Computed values

r²SCAN gives Ba2Au3Ga6 [P-62m] a reflectance (450 nm) of 51 %, a reflectance (550 nm) of 55 %, a reflectance (633 nm) of 59 % and a reflectance (650 nm) of 59 %. r²SCAN gives NbMo [Imma] a reflectance (450 nm) of 59 %, a reflectance (550 nm) of 58 %, a reflectance (633 nm) of 59 % and a reflectance (650 nm) of 60 %. r²SCAN predicts that Sc3SnN [Pm-3m] has a reflectance (450 nm) of 34 %, a reflectance (550 nm) of 32 %, a reflectance (633 nm) of 40 % and a reflectance (650 nm) of 44 %. r²SCAN gives Zr8Pd3Zn [P4/mmm] a reflectance (450 nm) of 60 %, a reflectance (550 nm) of 60 %, a reflectance (633 nm) of 62 % and a reflectance (650 nm) of 62 %. r²SCAN predicts that Sc4Mg3Ag [P4/mmm] has a reflectance (450 nm) of 54 %, a reflectance (550 nm) of 55 %, a reflectance (633 nm) of 54 % and a reflectance (650 nm) of 54 %. r²SCAN+rVV10 gives AgMg2GeTe4 [I-42m] a reflectance (450 nm) of 22 %, a reflectance (550 nm) of 23 %, a reflectance (633 nm) of 27 % and a reflectance (650 nm) of 26 %. r²SCAN predicts that CaRuB4 [Pbam] has a reflectance (450 nm) of 40 %, a reflectance (550 nm) of 43 %, a reflectance (633 nm) of 44 % and a reflectance (650 nm) of 44 %. r²SCAN gives Mg2Ni12P7 [P-6] a reflectance (450 nm) of 42 %, a reflectance (550 nm) of 50 %, a reflectance (633 nm) of 52 % and a reflectance (650 nm) of 53 %. r²SCAN predicts that Y6SnS4 [Cmcm] has a reflectance (450 nm) of 39 %, a reflectance (550 nm) of 40 %, a reflectance (633 nm) of 51 % and a reflectance (650 nm) of 54 %. r²SCAN gives Yb2PtGe6 [Amm2] a reflectance (450 nm) of 51 %, a reflectance (550 nm) of 56 %, a reflectance (633 nm) of 60 % and a reflectance (650 nm) of 60 %. r²SCAN gives Zr2TaC3 [I4/mmm] a reflectance (450 nm) of 39 %, a reflectance (550 nm) of 38 %, a reflectance (633 nm) of 32 % and a reflectance (650 nm) of 32 %. r²SCAN predicts that YSc2MgPd4 [R-3m] has a reflectance (450 nm) of 36 %, a reflectance (550 nm) of 42 %, a reflectance (633 nm) of 57 % and a reflectance (650 nm) of 61 %. r²SCAN predicts that Rb4Au7Sn2 [R-3m] has a reflectance (450 nm) of 51 %, a reflectance (550 nm) of 38 %, a reflectance (633 nm) of 34 % and a reflectance (650 nm) of 38 %. r²SCAN gives Co7Pd [Fm-3m] a reflectance (450 nm) of 63 %, a reflectance (550 nm) of 59 %, a reflectance (633 nm) of 62 % and a reflectance (650 nm) of 63 %. r²SCAN gives EuYIn2 [P4/mmm] a reflectance (450 nm) of 62 %, a reflectance (550 nm) of 62 %, a reflectance (633 nm) of 56 % and a reflectance (650 nm) of 56 %. r²SCAN predicts that Au4Ga3Sn3 [P3m1] has a reflectance (450 nm) of 77 %, a reflectance (550 nm) of 77 %, a reflectance (633 nm) of 77 % and a reflectance (650 nm) of 76 %. r²SCAN gives MoPd2Pt [I4/mmm] a reflectance (450 nm) of 71 %, a reflectance (550 nm) of 66 %, a reflectance (633 nm) of 67 % and a reflectance (650 nm) of 66 %. r²SCAN predicts that antiperovskite SrPt3P has a reflectance (450 nm) of 52 %, a reflectance (550 nm) of 56 %, a reflectance (633 nm) of 55 % and a reflectance (650 nm) of 55 %. r²SCAN gives YPd6Al [P4/mmm] a reflectance (450 nm) of 57 %, a reflectance (550 nm) of 58 %, a reflectance (633 nm) of 55 % and a reflectance (650 nm) of 54 %. r²SCAN gives MgCu2Au2 [C2/m] a reflectance (450 nm) of 51 %, a reflectance (550 nm) of 66 %, a reflectance (633 nm) of 83 % and a reflectance (650 nm) of 85 %. r²SCAN gives CaSc5Ag6 [Immm] a reflectance (450 nm) of 38 %, a reflectance (550 nm) of 38 %, a reflectance (633 nm) of 47 % and a reflectance (650 nm) of 49 %. r²SCAN predicts that La3Sn2Ge2 [Immm] has a reflectance (450 nm) of 46 %, a reflectance (550 nm) of 44 %, a reflectance (633 nm) of 43 % and a reflectance (650 nm) of 45 %. r²SCAN gives Y3RhGa3 [C2/m] a reflectance (450 nm) of 42 %, a reflectance (550 nm) of 48 %, a reflectance (633 nm) of 51 % and a reflectance (650 nm) of 51 %. r²SCAN predicts that MgV4Rh5 [P4/mmm] has a reflectance (450 nm) of 63 %, a reflectance (550 nm) of 63 %, a reflectance (633 nm) of 64 % and a reflectance (650 nm) of 64 %. r²SCAN predicts that Hf2In3 [P4/m] has a reflectance (450 nm) of 54 %, a reflectance (550 nm) of 52 %, a reflectance (633 nm) of 53 % and a reflectance (650 nm) of 53 %. r²SCAN predicts that C15 SmRu2 has a reflectance (450 nm) of 66 %, a reflectance (550 nm) of 70 %, a reflectance (633 nm) of 75 % and a reflectance (650 nm) of 74 %. r²SCAN predicts that TiTa2Nb2B6 [Cmmm] has a reflectance (450 nm) of 45 %, a reflectance (550 nm) of 49 %, a reflectance (633 nm) of 53 % and a reflectance (650 nm) of 54 %. r²SCAN predicts that Nb5Pt4Cu [P4/mmm] has a reflectance (450 nm) of 55 %, a reflectance (550 nm) of 61 %, a reflectance (633 nm) of 63 % and a reflectance (650 nm) of 64 %. r²SCAN gives PuB2C [R-3m] a reflectance (450 nm) of 42 %, a reflectance (550 nm) of 44 %, a reflectance (633 nm) of 44 % and a reflectance (650 nm) of 44 %. r²SCAN gives Hf4VBi2 [I4/mcm] a reflectance (450 nm) of 52 %, a reflectance (550 nm) of 53 %, a reflectance (633 nm) of 52 % and a reflectance (650 nm) of 51 %. r²SCAN predicts that Ca3Pd4Sb4 [Immm] has a reflectance (450 nm) of 38 %, a reflectance (550 nm) of 34 %, a reflectance (633 nm) of 39 % and a reflectance (650 nm) of 38 %. r²SCAN predicts that SrRhSn4 [Cmcm] has a reflectance (450 nm) of 57 %, a reflectance (550 nm) of 61 %, a reflectance (633 nm) of 65 % and a reflectance (650 nm) of 65 %.